- BaAu2SiS2Se2 in P21212: MACE-MPA-0 (machine-learned potential) volume 27.6 Å³/atom
- Ca₄MgTe₅ in R3̄m, (112̄0) surface, 6.6 Å thin film: DFT-LDA ionization energy 4.25 eV
- CaMg4La5 in P4/mmm, (110) surface, 5.6 Å film: HSE06 hybrid DFT work function 3.23 eV
- ZrNi₅As in P4/mmm, Ni_Zr⁰, supercell size: 28 atoms, reference: pure elements: PET-OMat-S (machine-learned potential) formation energy 2.25 eV
- In₆Ga₂NAs₇ in P1: PET-OMat-S (machine-learned potential) formation energy -0.05 eV/atom
- In₅GaP₅Sb in Pmm2, v_P⁰ (site 4 of 5), supercell of 24 atoms: DFT-LDA (remark: doubtful) net spin moment of the cell 0.178 μB, largest spin moment on one atom 0.036 μB
- In₃GaSb₄ in Amm2: optPBE-vdW volume 37.3 Å³/atom
- Sc2PAs in R-3m, (11-20) surface, 9.4 Å film: r2SCAN+D3(BJ)+SOC (remark: doubtful: it includes the strain energy of another functional's geometry) surface energy 1.85 J/m2
- HfNbNiSi₂ in C2/m, (010) surface, 7.6 Å thin film: GGA-PBEsol work function 4.38 eV
- Mg₃Ru₃Ga₂B in P31m, Mn_Mg, 1-in-9 replacement: HSE06 hybrid DFT substitution energy -0.20 eV
- Sr₃CaZn₂ in P4/mmm, (110) surface, 5.5 Å thin film: GGA-PBEsol work function 2.68 eV
- β-gallium nitride, Sb_Ga, 1-in-16 replacement: DFT-LDA (remark: doubtful: it includes the strain energy of another functional's geometry) substitution energy 4.29 eV
- Al₂BP₃ in Imm2, (100) surface, 7.2 Å thin film: mTASK ionization energy 5.78 eV
- RhCu₃Al₆ in P3m1, Ga_Al (site 1 of 6), 1-in-18 replacement: HSE06 hybrid DFT density of states within about 0.4 eV of the Fermi level 0.157 states/eV per atom
- V₂Al₃ in C2/m: GGA-PBEsol density of states within about 0.4 eV of the Fermi level 0.495 states/eV per atom
- NiAgZn₄ in C2/m, (100) surface, 4.3 Å thin film: r2SCAN+rVV10 density of states within about 0.2 eV of the Fermi level 0.516 states/eV per atom
- CuAu-I-type PtMn, Ta_Mn, 1-in-16 replacement: TM (remark: doubtful: it includes the strain energy of another functional's geometry) substitution energy -0.35 eV
- Ga₂SeS in Cm: SOGGA11-X computed widest gap near the Fermi level 3.931 eV, computed gap between filled and empty levels 3.931 eV
- SnGeSi₄ in P3m1, In_Ge (next to 1 Ge and 3 Si), 1-in-6 replacement: GGA-PBEsol substitution energy 0.51 eV
- Ti₅Ni₃ in P4/mmm, (110) surface, 10.5 Å thin film: GGA-PBEsol work function 3.92 eV
- Ca₂MnSe₃ in Cmcm, Cu_Mn, 1-in-6 replacement: r2SCAN meta-GGA net spin moment of the cell 24 μB, largest spin moment on one atom 4.258 μB
- V₃MoB₄ in Pm: GGA-PBEsol volume 9.2 Å³/atom
- Pd₂Ni₆N in Fm3̄m, (111) surface, 16.9 Å thin film: GGA-PBEsol work function 5.29 eV
- In₅AlPSb₅ in P1: r2SCAN meta-GGA lattice constant a 4.510 Å, lattice constant b 9.018 Å, lattice constant c 10.09 Å
- V₉Ir in C2/m: r2SCAN meta-GGA formation energy -0.25 eV/atom
- indium tantalate in Cmmm, (100) surface, 6.8 Å thin film: MACE-MPA-0 (machine-learned potential) surface energy 1.48 J/m2
- Y₆In₂O in Fm3̄m, Oᵢ⁰, supercell size: 36 atoms, reference: pure elements: DFT-LDA (remark: doubtful: it includes the strain energy of another functional's geometry) formation energy -7.07 eV
- NO3Br in P212121, S substituting for O (site 2 of 3), 8.33% S: HSE06+D3 (remark: doubtful: two programs disagree under rVV10) lattice constant a 4.697 Å, lattice constant b 6.580 Å, mean distance from the doped site to its nearest neighbour 1.737 Å
- Y₆GeTe₃Se₂ in C2/m: r2SCAN meta-GGA volume 27.0 Å³/atom
- In₅AlP₆ in C2, Te_P (site 3 of 3), 1-in-18 replacement: GGA-PBEsol (remark: doubtful: it relaxed to a cell whose proportions differ from the given one's by over 8%) substitution energy 0.97 eV
- CrTiHfN₃ in P3m1: r2SCAN meta-GGA (remark: not the ground state) density of states within about 0.4 eV of the Fermi level 0.321 states/eV per atom, spin polarisation near the Fermi level -6.03 %, largest spin moment on one atom 2.399 μB
- Mg2CdZn4O7 in R3m, neutral O vacancy (site 2 of 7), 42-atom cell: r2SCAN+D3(BJ)-ATM computed widest gap near the Fermi level 0.910 eV, computed gap between filled and empty levels 0.910 eV